{"formula": "hexagonal BaPb2Cl6", "sg": "P-62m", "xc": "HSE", "computed Eg (direct) [eV]": 4.35}
{"formula": "Zr4GaC3", "sg": "R-3m", "xc": "r²SCAN", "total magnetic moment per atom [μ_B/atom]": 0.00}